DFT results

SevenNet-0+D3(BJ) (machine-learned potential) gives monoclinic Sr2Ag2ZrSe2S3 [C2/m] a cell volume per atom of 23 A^3/atom.

r2SCAN+rVV10 gives a Co-on-Mg substitution (Co_{Mg}) (site 1 of 2) in orthorhombic Mg3V2O8 [Cmce] (1/6 substitution) a total spin moment per cell of 3 μB and a maximum local spin moment of 2.585 μB.

PBEsol predicts that a neutral Pd-on-Ge antisite defect (Pd_{Ge}) (site 2 of 3) in tetragonal Y2Pd3RhGe4 [P-4m2] (40-atom simulation cell) has a density of electronic states g(E) within roughly 0.4 eV on either side of the Fermi level of 0.504 states/eV per atom.

PBEsol gives tetragonal PtNi3Si2 [P4mm] a density of electronic states g(E) within roughly 0.4 eV on either side of the Fermi level of 0.246 states/eV per atom.

HSE06 predicts that rhombohedral K5LiAs2 [R-3m] has a ΔE_f of -0.4 eV/atom.

PBEsol gives Rb2PdF3Cl [Amm2] a ΔE_f of -2.0 eV/atom.

r2SCAN predicts that monoclinic In5Sn2 [C2/m] has a density of electronic states g(E) within roughly 0.4 eV on either side of the Fermi level of 0.473 states/eV per atom.

HSE06 predicts that Ag3Cu2 [R-3m] has a theoretical energy band gap of 0.0 eV.